Simulation summary

At the DFT-PBEsol level, the (110) facet of PtFe4 in I4/m (9.2 Å thin film) shows a surface energy of 3.0 J/m².
At the DFT-r2SCAN level, the (100) facet of Ir2SrAs2 in I4/mmm (4.0 Å thin film) shows a work function of 4.6 eV.
According to DFT-PBEsol, the neutral selenium self-interstitial in La3Se2S in P-3m1 (24-site supercell, all Δμ = 0 relative to the elemental phases) has a defect formation energy of 0.6 eV.
At the PET-MAD-S 1.6 (machine-learned potential) level, Ga2BaSe4 in Cccm shows a shear modulus (Hill average) of 17.08 GPa, a Young's modulus (Hill average) of 42.93 GPa, a Poisson's ratio (Hill average) of 0.257, a longitudinal speed of sound in a polycrystal of 3.301 km/s, a transverse speed of sound in a polycrystal of 1.887 km/s and an elastic Debye temperature of 202.4 K.
At the DFT-PBEsol level, La3Ba3As2PSe3 in Cm (remark: doubtful) shows a mean electron mass of 0.32 electron masses.
At the DFT-r2SCAN level, N substituting for O in a sheet of OsTlOCl4 (1 in 4) shows a density of states within about 0.4 eV of the Fermi level of 0.503 states/eV per atom.
According to HSE12s+SOC, the (110) facet of InTeS in Cmcm (11.3 Å thin film) has a density of states within about 0.2 eV of the Fermi level of 0.202 states/eV per atom.
At the DFT-HSE06 level, Sc6TeO12 in R-3 shows an energy of formation of -3.2 eV per atom.